{"compound": "HI* + * → H* + I* on Al/Sc-terminated Al3Sc(111), with * a surface site", "method": "rev-vdW-DF2", "remark": "not checked against measurements", "reaction energy (each species adsorbed separately) [eV]": -1.83}
{"compound": "gas-phase dissociative ionization e⁻ + InMe3(C2H4) → InMe3⁺ + C2H4 + 2 e⁻", "method": "CCSD(T)//ωB97X-D3(BJ)", "remark": "not checked against measurements", "thermochemical threshold energy at 0 K [eV]": 8.36}
{"compound": "bare W(110) surface", "system": "reaction [C5H7O2]* + MoOCl4 → Cl* + [C5H7O2]MoOCl3* at a full inhibitor layer of acetylacetone (enol) (bound by Hacac → C5H7O2* + ½ H2; 2.7 per nm²), 1.48 nm² cell, gas at 10 Pa", "method": "transition-state theory on rev-vdW-DF2//r2SCAN+rVV10", "remark": "not checked against measurements; each molecule is taken to wait as the bound ion; from a constrained structure, not a true saddle; other bonds change too; the top may be a constrained point on the way into the layer; with estimated vibrations", "log10 of the reverse rate constant in s⁻¹ (400 °C)": 10.0}
{"compound": "single Cu adatom on Cu(100) with a 3:1 Cu:In mixed surface layer", "method": "GGA-PBEsol", "remark": "the same calculation in r2SCAN+rVV10 missed its lab check on metal adatoms; the adatom is metastable, as it's lower once it enters or rearranges the surface; the added element's arrangement is assumed", "adsorption energy from the free atom (negative if bound) [eV]": -3.176}
{"compound": "silicon (110), monolayer hydrogen-terminated (one H per top Si atom), after 0.8 H per nm² are replaced by bromine", "system": "reaction H(surface) + 1/2 Br2(g) → Br(surface) + 1/2 H2(g), 1.25 nm² cell", "method": "rev-vdW-DF2//r2SCAN+rVV10", "remark": "r2SCAN+rVV10 missed its lab check on metals", "mean reaction energy (from zero up to this coverage) [eV]": -1.33}
{"compound": "trigonal YOF", "system": "point defect C_O", "method": "r2SCAN with HSE06 band edges", "remark": "the host's gap may be too narrow", "transition level above valence band (-1/-2) [eV]": 4.29, "transition level below conduction band (-1/-2) [eV]": 2.35}
{"compound": "bixbyite In2O3", "system": "point defect Li_In, on the In site with 6 O neighbours at a mean 2.19 Å, net spin 1 μB at charge -1 and 0 μB at charge -2", "method": "HSE", "remark": "one charge is never the lowest (negative U)", "transition level above valence band (-1/-2) [eV]": 1.38, "transition level below conduction band (-1/-2) [eV]": 1.22}
{"compound": "amorphous In-Zn-O with In:Zn = 1:3", "system": "O atom (bonded to 2 In and 2 Zn; 3.46 Å from the defect) at an O vacancy (charge +2; the missing O was bonded to 4 Zn; nearest metals Zn at 2.4 Å, Zn at 2.5 Å, Zn at 2.6 Å, Zn at 2.6 Å and Zn at 3.3 Å)", "method": "LAK on r2SCAN geometries", "remark": "such values missed their lab check; a learned potential made the glass; includes a lasting rearrangement of the glass", "quadrupole coupling C_Q of ¹⁷O [MHz]": -2.09}
{"compound": "amorphous InGaZnO4", "system": "O atom (neighbours Ga at 1.86 Å (which has 5 O), In at 2.02 Å (6 O), In at 2.11 Å (6 O)), defect-free, quenched sample 6, 1 eV broadening, energy scale calibrated to ZnO's measured peak", "method": "r2SCAN with half a core hole", "remark": "such values missed their lab check; a learned potential made the glass", "onset of the O K-edge absorption (where the cross-section reaches 0.25 Mb) [eV]": 531.67, "centroid of the O K-edge absorption (over 528 to 548 eV) [eV]": 538.98, "peak energy of the O K-edge absorption (1st of 3 peaks) [eV]": 533.7, "peak energy of the O K-edge absorption (2nd of 3 peaks) [eV]": 539.2, "peak energy of the O K-edge absorption (3rd of 3 peaks) [eV]": 545.5}
{"compound": "near-interfacial O vacancy in the Al2O3/In0.5Ga0.5As(001) heterostructure (As-terminated substrate)", "system": "1.0 Å into the amorphous Al2O3 from interface 1, the upper As-terminated (001) face of In0.5Ga0.5As against Al2O3, total charge +1, reaction: H in the O vacancy → the vacancy + H on a nearby anion", "method": "HSE", "remark": "one path at one site in one model; not checked against measurements", "reaction energy (final less initial state) [eV]": 1.47}
{"compound": "amorphous SiO2 with 4.1 OH per nm²", "system": "reaction O-H* + O-SiH2I* → (O)2SiH2* + HI (later ligand exchange; following O-H* + SiH2I2 → O-SiH2I* + HI; the grafted Si is bonded to one O of the surface), 1.45 nm² cell", "method": "transition-state theory on ωB97M-V//r2SCAN+rVV10", "remark": "r2SCAN+rVV10 missed its lab check on barriers; one patch of a glass that a learned potential made", "log10 of the rate constant of crossing the barrier in s⁻¹ (100 °C)": 0.2, "log10 of the rate constant of crossing the barrier in s⁻¹ (200 °C)": 2.5, "log10 of the rate constant of crossing the barrier in s⁻¹ (300 °C)": 3.9, "log10 of the rate constant of crossing the barrier in s⁻¹ (400 °C)": 4.9}
{"compound": "beta-Si3N4", "system": "point defect Si_i, charge -1, spin 1/2, about Cs symmetry, nucleus: N with 3 Si at 1.74 to 1.76 Å, 3.07 Å from the atom with the most spin, mean of 2 alike", "method": "r2SCAN on HSE06 geometries", "quadrupole coupling eQVzz/h of ¹⁴N [MHz]": -2.38, "net spin on the atom (in its Voronoi cell) [electrons]": 0.023}
{"compound": "the reaction cyclo[C(C(C)(CH2))CCHC(CH3)(O)CHCH]* → cyclo[C(C(C)(CH2))CCC(CH3)(O)CHCH]* + H* on Ru(10-11)", "method": "harmonic transition-state theory on rev-vdW-DF2", "remark": "this method missed its lab check on barriers", "log10 of the forward rate constant in s⁻¹ (200 °C)": 8.2, "log10 of the forward rate constant in s⁻¹ (300 °C)": 9.1, "log10 of the forward rate constant in s⁻¹ (400 °C)": 9.8, "log10 of the backward rate constant in s⁻¹ (300 °C, per site at unit coverages)": 7.0}
{"compound": "zincblende ZnS", "system": "point defect Sn_Zn, net spin 1 μB at charge +1 and 0 μB at charge 0", "method": "HISS", "remark": "such values missed their lab check", "vertical emission energy if radiative (electron capture at charge +1) [eV]": 1.09, "vertical photoionization energy (electron release from charge 0) [eV]": 2.42, "vertical emission energy if radiative (hole capture at charge 0) [eV]": 1.50, "vertical photoionization energy (hole release from charge +1) [eV]": 2.83}
{"compound": "bare CoSi2(111), ending in a Si-Co-Si trilayer", "system": "O atom (bonded to 3 Si of the surface) of reacted O3 (split into 2 × O (on Si) and O (on Co and Si)), coverage 0.91 per nm²", "method": "r2SCAN ΔSCF on r2SCAN+rVV10 geometries", "remark": "not checked against measurements; other products may be lower", "core-level O 1s binding-energy shift (relative to O bonded to 2 O in gaseous O3, after adding the adsorbate-free surface's work function) [eV]": -10.72, "initial-state part of the O 1s shift (relative to O bonded to 2 O in gaseous O3, after adding the adsorbate-free surface's work function) [eV]": -6.36, "final-state (screening) part of the O 1s shift (relative to O bonded to 2 O in gaseous O3, after adding the adsorbate-free surface's work function) [eV]": -4.36}
{"compound": "amorphous Ga-Zn-O with Ga:Zn = 1:2", "system": "O atom (bonded to 4 Zn; 3.27 Å from the defect) at interstitial H (charge +1; as a hydroxyl; nearest metals Zn at 2.5 Å, Zn at 2.5 Å, Zn at 2.7 Å, Zn at 2.9 Å and Zn at 3.2 Å)", "method": "LAK on r2SCAN geometries", "remark": "such values missed their lab check; a learned potential made the glass; includes a lasting rearrangement of the glass", "quadrupole coupling C_Q of ¹⁷O [MHz]": 1.79}
{"compound": "a free-standing (111) film of 5 cation layers cut from polar orthorhombic (Pca21) ZrO2", "system": "polar axis c, at +1.5% biaxial strain, with 1 × (OH⁻ added on the positive face and H⁺ added on the negative face) per 47 Å² cell", "method": "r2SCAN+rVV10", "remark": "not checked against measurements", "mean bond length of O bound to 2 cations (at the polarization's negative face) [Å]": 2.02, "mean Bader charge of O bound to 2 cations (at the polarization's negative face) [e]": -1.28, "mean bond length of O bound to 3 cations (at the polarization's negative face) [Å]": 2.18, "mean Bader charge of O bound to 3 cations (at the polarization's negative face) [e]": -1.34, "mean bond length of O bound to 4 cations (at the polarization's negative face) [Å]": 2.21, "mean Bader charge of O bound to 4 cations (at the polarization's negative face) [e]": -1.34}
{"compound": "gas-phase reaction Ta(tBu)F4 → TaHF4 + Me2C=CH2", "method": "transition-state theory on PBE0-D3(BJ)", "remark": "not checked against measurements", "log10 of the high-pressure rate constant in s⁻¹ (200 °C)": -2.5, "log10 of the high-pressure rate constant in s⁻¹ (300 °C)": 0.1, "log10 of the high-pressure rate constant in s⁻¹ (400 °C)": 2.0}
{"compound": "amorphous In-Ga-Zn-O (In:Ga:Zn = 2:1:2)", "system": "O atom (neighbours Ga at 1.86 Å (which has 4 O), Zn at 1.88 Å (4 O), In at 2.10 Å (5 O)), defect-free, quenched sample 2, 1 eV broadening, energy scale calibrated to ZnO's measured peak", "method": "r2SCAN with half a core hole", "remark": "not checked against measurements; a learned potential made the glass", "peak cross-section of the O K-edge absorption (1st of 3 peaks) [Mb]": 1.00, "peak cross-section of the O K-edge absorption (2nd of 3 peaks) [Mb]": 1.40, "peak cross-section of the O K-edge absorption (3rd of 3 peaks) [Mb]": 0.59}
{"compound": "gaseous SiH2F2", "system": "name: difluorosilane", "method": "ωB97M-V//ωB97X-D3(BJ)", "remark": "the ion is at best metastable", "Si 3p share of the extra electron's orbital in the relaxed anion [%]": 60, "Si 3s share of the extra electron's orbital in the relaxed anion [%]": 16, "F 2p share of the extra electron's orbital in the relaxed anion [%]": 16, "share of the extra electron's orbital in the relaxed anion that lies outside the free atoms' occupied shells [%]": 5, "root-mean-square radius of the extra electron's orbital in the relaxed anion [Å]": 1.8}
{"compound": "one Cd atom on free-standing monolayer h-BN with a 21.8° tilt boundary of pentagons and heptagons, with B-B bonds", "system": "where it lands from above, in a periodic sheet of 96 atoms", "method": "r2SCAN+rVV10", "remark": "the cell has a second, opposite boundary", "highest filled level relative to the vacuum (on the atom's side) [eV]": -5.43, "lowest empty level relative to the vacuum (on the atom's side) [eV]": -2.31}
{"compound": "bare TiN(100) surface", "system": "MoCl5 adsorbed on a full inhibitor layer of thiophene (bound by thiophene → C4H3S* + ½ H2; 3.9 per nm²), 1.78 nm² cell", "method": "transition-state theory on optB88-vdW//r2SCAN+rVV10", "remark": "not checked against measurements; with estimated vibrations", "Arrhenius activation energy of molecular desorption (400 °C) [eV]": 2.31, "log10 of the rate constant of molecular desorption in s⁻¹ (250 °C)": -3.6, "log10 of the rate constant of molecular desorption in s⁻¹ (400 °C)": 1.4, "log10 of the rate constant of molecular desorption in s⁻¹ (550 °C)": 4.6}
{"compound": "the reaction CH2C(CH2)NCCHN* → CH2C(CH2)NC* + HCN* on Ni-terminated δ-Ni2Si(100) (axes b < a < c)", "method": "harmonic transition-state theory on rev-vdW-DF2", "remark": "this method missed its lab check on barriers", "log10 of the forward rate constant in s⁻¹ (200 °C)": 2.3, "log10 of the forward rate constant in s⁻¹ (300 °C)": 4.4, "log10 of the forward rate constant in s⁻¹ (400 °C)": 5.8, "log10 of the backward rate constant in s⁻¹ (300 °C, per site at unit coverages)": 4.5}
{"compound": "an isolated pair of neutral Ru and La atoms", "system": "lowest electronic state found, positive if the La end is positive", "method": "scalar-relativistic r2SCAN", "dipole moment (1.4 Å apart) [D]": 4.46, "dipole moment (1.5 Å apart) [D]": 4.52, "dipole moment (1.6 Å apart) [D]": 4.38, "dipole moment (1.8 Å apart) [D]": 3.91, "dipole moment (2 Å apart) [D]": 3.56}